Calculations on the gas-phase dissociation WOBr4 → WBr4 + O with CCSD(T)//ωB97X-D3(BJ) (remark: not checked against measurements; some of this molecule's thresholds have a large triples correction) yield a bond dissociation energy D_0 of 5.97 eV.